formula, space group, system, functional, remark, result
tetragonal Pd3Au (100), I4/mmm, 5.9 Å film, DFT (PBEsol), -, calculated band gap 0.00 eV
cubic UNi4Zn, F-43m, -, r2SCAN+SOC, -, density of states within about 0.4 eV of the Fermi level 1.204 states/eV per atom
trigonal KGaPH, P3m1, "As_{P} center, 11.1% As", HSE06 hybrid DFT, -, calculated widest gap near the Fermi level 2.592 eV; calculated gap between filled and empty levels 2.592 eV
Ca4ZnAl, P4/mmm, -, MACE-MPA-0 (machine-learned potential), -, formation energy -0.16 eV per atom
B2 PdAl, Pm-3m, "Ga_{Pd} center, 6.25% Ga", r2SCAN meta-GGA, -, density of states within about 0.4 eV of the Fermi level 0.286 states/eV per atom
PtAg3, R-3m, "(11-20) surface, 5.6 Å film", WC, -, work function 4.22 eV
rhombohedral MgY3Co8, R3m, -, DFT-LDA, -, density of states within about 0.4 eV of the Fermi level 1.374 states/eV per atom; spin polarisation near the Fermi level -40.07 %; largest spin moment on one atom 0.830 μB
orthorhombic Sr2OBr2, Ibam, "N_{O} center, 1 in 6", DFT (PBEsol), -, calculated widest gap near the Fermi level 1.798 eV; calculated gap between filled and empty levels 0.284 eV
tetragonal Ir3Zn (100), I4/mmm, 5.7 Å film, r2SCAN+D3(BJ), -, calculated band gap 0.00 eV
tetragonal CaMgIn, I4/mmm, "O_{i}^{0} center, 30-atom cell, from the pure elements", HSE06 hybrid DFT, doubtful: it includes the strain energy of another functional's geometry, formation energy -4.24 eV
Ga8NAs7, R3, "neutral Ga vacancy (site 3 of 4), 32-atom cell, from the pure elements", r2SCAN meta-GGA, -, formation energy 2.10 eV
orthorhombic La2Te5, Cmcm, "Vac_{Te}^{0} center (site 2 of 5), 28-atom cell, La-rich", rVV10, -, formation energy 1.36 eV